Simulation summary

MACE-MPA-0 (machine-learned potential) gives MnPtCoSn in F-43m an E_form of -0.22 eV/atom.
PBEsol predicts that Ag3Co3Al in R3m (ferromagnetic order) has an E_form of 0.21 eV/atom.
LDA predicts that Y2ScInN4 in C2/m (remark: doubtful: it includes the strain energy of another functional's geometry) has an E_form of -1.58 eV/atom.
MACE-MPA-0+D3(BJ) (machine-learned potential) gives CClSb in I4mm an E_form of 1.24 eV/atom.
PET-OMAD-S (machine-learned potential) predicts that Cd2SnSiAs4 in Ama2 has an E_form of -0.06 eV/atom.
RPA@r2SCAN gives LiHfPd2 in Fm-3m an E_form of -0.60 eV/atom.
PBEsol gives IrRh3Ni12 in Imm2 an E_form of 0.36 eV/atom.
PET-OMat-S (machine-learned potential) predicts that TaVNi4 in Pmmn has an E_form of -0.26 eV/atom.
mBEEF predicts that BeCu2ZrS4 in Ama2 (remark: doubtful: it includes the strain energy of another functional's geometry) has an E_form of -0.96 eV/atom.
r2SCAN+rVV10 gives Hg6S4SeTe in P3m1 (remark: doubtful: it includes the strain energy of another functional's geometry) an E_form of -0.19 eV/atom.
OFR2 predicts that TaSn3Se6Te2 in P-6m2 (remark: doubtful: it includes the strain energy of another functional's geometry) has an E_form of -0.20 eV/atom.
optPBE-vdW gives Y5O in R-3m an E_form of -0.98 eV/atom.